{"formula": "Hf0.5Zr0.5O2:Sc (Pca2₁, 18.8% cation-site substitution, 4.69% of O sites vacant for charge balance)", "case": "stress-free, one quasi-random Hf13Zr13Sc6O61 cell, single domain, axis 1 the long one and 3 along the polarization as counted from fluorite", "xc": "GGA-PBEsol", "remark": "not checked against measurements; the polar phase is strongly distorted; a more distorted form of the stress-free polar phase is lower; uncertain, as one strain is very soft; functionals disagree widely", "piezoelectric charge constant d33 [pm/V]": 0.0}
{"formula": "wurtzite GaN with P on 4.17% of the anion sites", "case": "stress-free, Ga48P2N46 cell, single domain", "xc": "GGA-PBEsol", "remark": "the same calculation in r2SCAN+rVV10 missed its lab check", "piezoelectric charge constant d33 [pm/V]": 2.6, "piezoelectric charge constant d31 [pm/V]": -1.4, "piezoelectric charge constant d15 [pm/V]": -3.0, "effective d33,f of a film clamped by its substrate, along c [pm/V]": 1.97}